Calculated properties

periclase (MgO), Ga in an interstitial position, lowest-energy state along the hop path by r2SCAN (remark: a rival form or path lies close; not checked against measurements) -> lowest principal value of the force dipole tensor at defect charge q = +1, Fermi level at the top of the valence band (positive when it dilates the crystal) 26.2 eV, intermediate principal value of the force dipole tensor (elastic dipole, positive for dilation of the crystal) in the +1 charge state, E_F at the valence band top 26.2 eV, largest elastic dipole eigenvalue at charge +1, Fermi energy at the valence-band maximum (positive if the lattice expands) 39.7 eV
step in which adsorbed CH2C(C)CH2 and adsorbed O react to give adsorbed CH2C(C)CH and adsorbed OH on Ru(10-15) by harmonic transition-state theory on r2SCAN+rVV10//rev-vdW-DF2 (remark: the same calculation in rev-vdW-DF2 missed its lab check on barriers) -> log10 k_fwd (s⁻¹ per site, unit coverages) at 200 °C -7.6, log10 k_fwd (s⁻¹ per site, unit coverages) at 300 °C -4.0, log10 k_fwd (s⁻¹ per site, unit coverages) at 400 °C -1.5, log10 of the reverse reaction rate per site in s⁻¹ at unit coverages and 300 °C 4.0
hexagonal Ga1 N1 (P63mc, no. 186), N-site vacancy at the core of an a-type threading edge dislocation, Burgers vector 1/3⟨11-20⟩, line along [0001], glide plane (1-100), core structure: 5/7 ring, one defect per 10.4 Å of line by HSE06 on r2SCAN geometries (remark: not checked against measurements) -> stable q (core site, E_F 51% of the way from VBM to CBM) 1 e, equilibrium charge state q in the bulk for E_F = E_VBM + 51% of E_g 1 e, ε(+1/0) − E_VBM,bulk at the core 1.94 eV, ε(0/-1) − E_VBM,bulk at the core 2.06 eV, charge transition level ε(+3/+1) in the bulk, relative to the VBM 0.42 eV, charge transition level ε(+1/0) in the bulk, relative to the VBM 3.10 eV
coherent interface of W(001) with TiN(001), domain-matched at 1:1 surface unit cells, 0° twist, TiN carrying strains of 5.9% and 5.9% by PBEsol (remark: not checked against measurements; an idealized interface; the partner is strained, as a thick film wouldn't be; a lower structure may exist) -> cleavage energy within the W, with the interfacial W layer remaining attached 8.47 J/m²
gaseous XeF3, name: xenon trifluoride by PBE0-D3(BJ)//ωB97X-D3(BJ) (remark: not checked against measurements) -> IP_vert 12.17 eV, ionization energy (adiabatic) 10.90 eV, VEA 3.52 eV, adiabatic electron affinity 4.01 eV, vertical detachment energy (VDE) of the anion 4.31 eV
amorphous SiO2 surface with an OH density of 4.1 nm⁻², reaction O-H* + Ru(EtCp)2 → O-Ru(EtCp)* + EtCpH (Ru(EtCp)2 = bis(ethylcyclopentadienyl)ruthenium) at a full inhibitor layer of tris(dimethylamino)(methyl)silane (bound by SiMe(NMe2)3 + H* → SiC5H15N2* + C2H7N; 1.4 per nm²), lateral cell area: 1.45 nm² by rev-vdW-DF2//r2SCAN+rVV10 (remark: not checked against measurements; one patch of a glass that a learned potential made; the slab has a lower form) -> transition-state level, with the zero of energy at the separated reactants 1.70 eV, E_TS − E_IS, with the adsorbed state as initial state (IS) 2.51 eV, energy change of reaction from isolated reactants to adsorbed products 0.77 eV, ΔE_r for non-interacting reactants going to non-interacting products 2.25 eV
β-Si3N4(0001) with 6.0 NH2 and 6.0 NH per nm², band of the wag of NH2 bonded to two Si (one mode per cell) at the reacting site after the step N-MoF5* + NH3 → N-MoF4(NH2)* + HF (earlier: MoF6 binds at N-H and loses F as HF; one surface proton had also moved), 1.5 nm² cell by rev-vdW-DF2 (remark: such values missed their lab check in r2SCAN+rVV10; the product may have lower forms) -> harmonic wavenumber 1207 cm-1
Si-H bond oxidation by aqueous HO2⁻ (SiGe cluster model Si(GeH3)(SiH3)(OH)-H), multistep oxidation in 1 M etchant with 3 extra explicit solvent waters by ωB97M-V/SMD//B3LYP-D4 (remark: this method missed its lab check) -> Gibbs free energy barrier at 25 °C (largest rise from the reactants or any preceding minimum) 63.8 kJ mol⁻¹, log10 of the Eyring rate constant per bond (s⁻¹) at 25 °C and 1 M etchant 1.6, log k_2 (Eyring, per bond, k_2 in M⁻¹ s⁻¹, 25 °C, infinite dilution) 3.8